LAK predicts that LiCuAl₂Se₄ (No. 82) (remark: doubtful: it includes the strain energy of another functional's geometry) has a formation energy of -0.99 eV per atom.